TaMoS4 (P-6m2), Nb substituting for Mo, 1 in 4 by r²SCAN+rVV10 => substitution energy -0.81 eV
SiGe11 (P3m1), In substituting for Si, 1 in 4 by PBE => substitution energy 0.61 eV
Cu2ZnSnSe4 (I-42m), Pb at the Cu position, 1 out of 8 by PBE+D3 (remark: doubtful: it includes the strain energy of another functional's geometry) => substitution energy 0.92 eV
HfFe2 (Fd-3m), Zr at the Hf position, 1 out of 8 by SevenNet-l3i5 (machine-learned potential) => substitution energy 0.21 eV
In2SbAs (P-4m2), Sn substituting for In, 1 in 16 by LDA (remark: doubtful) => substitution energy 0.43 eV
InAlP2 (P1), Pb at the Al position (site 4 of 4), 1 out of 8 by PBE => substitution energy 2.38 eV
GeSi7 (R3m), Al at the Ge position, 1 out of 4 by LDA (remark: doubtful: it includes the strain energy of another functional's geometry) => substitution energy 0.89 eV
ZrO2 (P42/nmc), P substituting for O, 1 in 16 by PBEsol => substitution energy 9.13 eV
AuAgIn (F-43m), Pb substituting for In, 1 in 8 by AM05 (remark: doubtful: it includes the strain energy of another functional's geometry) => substitution energy 0.47 eV
Ag6InSn (P4/mmm), Ge at the In position, 1 out of 4 by PBEsol => substitution energy 0.61 eV
TaFe2 (Fd-3m), vanadium at the Ta position, 1 out of 8 by PBE (remark: doubtful: it includes the strain energy of another functional's geometry) => substitution energy 0.57 eV
GaAl2N3 (Cmc2_1), In at the Ga position, 1 out of 4 by PET-OMat-S (machine-learned potential) => substitution energy 1.68 eV
Sb4SSe3I4 (Pm), Cl substituting for Se (site 2 of 3), 1 in 6 by PBE+D3 (remark: doubtful: it includes the strain energy of another functional's geometry) => substitution energy 0.30 eV
TaNbCr4 (F-43m), Zr at the Ta position, 1 out of 4 by r2SCAN (remark: doubtful: it includes the strain energy of another functional's geometry) => substitution energy 0.33 eV
Tl6Sb5Bi (P-4m2), Cd substituting for Tl (site 2 of 3), 1 in 12 by PBE => substitution energy -0.15 eV
CuAu-ordered AlInAs2 (P-4m2), Zn at the In position, 1 out of 8 by PET-OMat-S (machine-learned potential) => substitution energy 0.23 eV
In2GaAlO6 (R3), Cd at the Ga position, 1 out of 4 by PBEsol => substitution energy 4.08 eV
CuS (P4_2/mmc), Li at the Cu position, 1 out of 16 by LDA (remark: doubtful: it includes the strain energy of another functional's geometry) => substitution energy -1.55 eV
HfSeS (P-3m1), Zr at the Hf position (next to 6 Se), 1 out of 12 by MACE-MPA-0+D3(BJ) (machine-learned potential) => substitution energy 0.08 eV
Ge3N4 (I-43d), Al at the Ge position, 1 out of 12 by PBE => substitution energy -1.46 eV
rutile MgF2, Ag at the Mg position, +1.5% biaxial strain in the (001) plane, 1/8 doping by LDA (remark: doubtful: it includes the strain energy of another functional's geometry) => substitution energy 8.19 eV
GaAs (P-3m1), Si substituting for Ga, 1 in 18 by PET-MAD-S 1.6 (machine-learned potential) => substitution energy 0.51 eV
Ge5C (I-4m2), In at the C position, 1 out of 5 by LDA (remark: doubtful: it includes the strain energy of another functional's geometry) => substitution energy -2.91 eV
NaCl-type CaTe, S at the Te position, 1 out of 16 by r²SCAN+SOC (remark: doubtful: it includes the strain energy of another functional's geometry) => substitution energy -0.66 eV
InAlN2 (P3m1), C at the N position (next to 3 Al and 1 In), 1 out of 18 by MACE-MPA-0 (machine-learned potential) => substitution energy 2.85 eV
InAl2N3 (P3m1), Ga at the Al position (site 2 of 4), 1 out of 12 by r2SCAN => substitution energy 1.90 eV
SnSi4C5 (R3m), As at the C position (site 3 of 5), 1 out of 20 by LDA (remark: doubtful) => substitution energy 2.32 eV
BaCu2As2 (I4/mmm), Sb at the As position, 1 out of 10 by r2SCAN => substitution energy 0.34 eV
WGe2 (I4/mmm), Ga at the Ge position, 1 out of 18 by optB88-vdW (remark: doubtful: it includes the strain energy of another functional's geometry) => substitution energy -0.38 eV
pyrite-type RhTe2, P at the Te position, 1 out of 16 by PET-OMAD-S (machine-learned potential) => substitution energy -0.06 eV
berndtite (SnS2) (P-3m1), Al at the Sn position, -1.6% biaxial strain in the (0001) plane, 1/18 doping by PBE+D3(BJ) => substitution energy -0.40 eV
Pb2ZrTiO6 (P4mm), N at the O position (next to 1 Zr), 1 out of 18 by PBEsol => substitution energy 5.21 eV